Calculated properties

compound, symmetry, system, theory, density of states within about 0.2 eV of the Fermi level [states/eV per atom]
Ce2Ru2Al, -, "(010)-oriented slab, thickness ~10 Å, La replacing the outermost Ce atoms", PBEsol, 0.962
Nb5Au, Cmmm, "(100) surface, 6.9 Å film", vdW-DF3-opt1, 1.289